1. diamond (C), beryllium–hydrogen complex (Be_C–H_i), q = 0, point group Cs: r²SCAN (remark: may depend on the cell's size and k-points) bond length H-C (at the defect) 1.096 Å, bond length Be-H (at the defect) 1.240 Å, net spin moment 1 μB